Calculated properties

Compound & Symmetry & System & Method & Remark & Specific surface energy [J/m²] & expt. \\
\hline
MnNb2Si2 (1 0 0) & P4/mbm & 9.5 Å thick layer & DFT-PBEsol & not the ground state & 2.88 & - \\
Mn2DyGe2 (1 0 0) & I4/mmm & 7.8 Å thick layer & DFT-PBEsol & - & 1.86 & - \\
double perovskite PtLa2MgO6 (0 1 0) & - & 11.3 Å thick layer & DFT-HSE06 & - & 1.52 & - \\
CaF2 (3 1 1) & Fm-3m & 11.5 Å thick layer & PET-OMat-S+D3(BJ) (machine-learned potential) & - & 1.16 & CaF2 (Fm-3m): surface energy = 0.45 J/m² (298 K) \\
RhPdSe3 (10-10) & R-3 & 7.3 Å thick layer & optB88-vdW & doubtful: it includes the strain energy of another functional's geometry & 0.84 & - \\
MgCdHg3Te5 & Imm2 & (010) surface, 4.6 Å film & DFT-PBEsol & - & 0.19 & - \\
MoZrSi (1 0 0) & Pnma & 6.9 Å thick layer & HISS & doubtful: it includes the strain energy of another functional's geometry & 3.29 & - \\
LaCN2F (1 1 0) & P2_1/m & 9.4 Å thick layer & DFT-HSE06 & - & 0.49 & - \\